Calculated properties

Ca4Cu4Si3 (space group Cmcm, no. 63) / r2SCAN meta-GGA / real part of the relative permittivity at 633 nm -0.14 / ε″(633 nm) 18
La2Ni4ZnSb3 (space group P-4m2, no. 115) / r2SCAN meta-GGA / real part of the relative permittivity at 633 nm 2.7 / ε″(633 nm) 13
VNi9Al2 (space group P4/mmm, no. 123) / r2SCAN meta-GGA / real part of the relative permittivity at 633 nm -11 / ε″(633 nm) 34
Cr2FeNi (space group Pmmm, no. 47) / r2SCAN meta-GGA / real part of the relative permittivity at 633 nm 5.5 / ε″(633 nm) 37
Ir2Pt (space group Immm, no. 71) / r2SCAN meta-GGA / real part of the relative permittivity at 633 nm -24 / ε″(633 nm) 35
ThGeSe (space group I4/mmm) / r2SCAN meta-GGA / real part of the relative permittivity at 633 nm 8.5 / ε″(633 nm) 7.0
Li2Mg2RuPdSn2 (space group P-4m2, no. 115) / r2SCAN meta-GGA / real part of the relative permittivity at 633 nm -4.4 / ε″(633 nm) 7.7
CrFe4Co (space group P4/mmm) / r2SCAN meta-GGA / real part of the relative permittivity at 633 nm 3.3 / ε″(633 nm) 25
Sc6RhSe2 (space group P-62m, no. 189) / r2SCAN meta-GGA / real part of the relative permittivity at 633 nm -3.4 / ε″(633 nm) 15
SrRh5As2 (space group Immm, no. 71) / r2SCAN meta-GGA / real part of the relative permittivity at 633 nm -4.0 / ε″(633 nm) 21
Cu2Au3Ga2 (space group C2/m) / r2SCAN meta-GGA / real part of the relative permittivity at 633 nm -19 / ε″(633 nm) 17
Ba2Pt4In3Sb (space group P-4m2) / r2SCAN meta-GGA / real part of the relative permittivity at 633 nm -10 / ε″(633 nm) 15
SrCa2F (space group Fd-3m, no. 227) / r²SCAN+rVV10 / real part of the relative permittivity at 633 nm -4.3 / ε″(633 nm) 4.7
SrAg2Zn10 (space group Fmmm, no. 69) / r2SCAN meta-GGA / real part of the relative permittivity at 633 nm -20 / ε″(633 nm) 19
Ra2ZnReO6 (space group Fm-3m, no. 225) / r2SCAN meta-GGA / real part of the relative permittivity at 633 nm 5.1 / ε″(633 nm) 0.02
Sc3Pd4Si4 (space group Immm) / r2SCAN meta-GGA / real part of the relative permittivity at 633 nm 5.8 / ε″(633 nm) 20